DFT results

crystal & symmetry & case & theory & remark & result \\
\hline
(101) surface of α-cristobalite SiO$_2$ with 4.9 Q³ silanols/nm² & - & band of the bend of NH bonded to Hf and N (mixed with the twist of NH2 bonded to Hf and N; the higher in wavenumber of 2 such; one mode per cell) at the reacting site after the step O-HfCl3* + N2H4 → O-HfCl2(NHNH2)* + HCl (earlier: HfCl4 binds at O-H and loses Cl as HCl), computational cell 1.6 nm² in area & DFT (PBEsol) & such values missed their lab check in r2SCAN+rVV10; the product may have lower forms & vibrational frequency in the harmonic approximation 1304 cm^-1 \\
diamond cubic Si & Fd-3m & Zn on Si's site next to interstitial F, charge 0, Cs symmetry, local vibrational mode: the only one, mainly a stretch of Si-F & PBEsol at r²SCAN's lattice & - & harmonic vibrational frequency (64-site supercell, single k-point) 705 cm^-1 \\
β-Si$_3$N$_4$(0001) with 6.0 NH$_2$/nm² and 6.0 NH/nm² & - & band of the rock of NH2 bonded to N (mixed with the bend of NH bonded to Mo and N; one mode per cell) at the reacting site after the step N-MoF5* + N2H4 → N-MoF4(NHNH2)* + HF (earlier: MoF6 binds at N-H and loses F as HF; one surface proton had also moved), computational cell 1.5 nm² in area & r²SCAN+rVV10 & such values missed their lab check in r2SCAN+rVV10; the product may have lower forms & vibrational frequency in the harmonic approximation 1222 cm^-1; harmonic wavenumber ν̃ of the deuterated analogue (D instead of H) 883 cm^-1 \\
hydroxylated α-Al$_2$O$_3$(0001) surface with 15.3 bridging OH groups per nm² & - & band of the O-H stretch of weakly hydrogen-bonded OH bonded to two Al and Hf (2 modes per cell) at the reacting site after the step O-H* + O-HfCl3* → (O)2HfCl2* + HCl (earlier: HfCl4 binds at O-H and loses Cl as HCl), computational cell 1.4 nm² in area & DFT (PBEsol) & such values missed their lab check in r2SCAN+rVV10; the product may have lower forms & harmonic band position averaged over modes with intensities as weights 3510 cm^-1 \\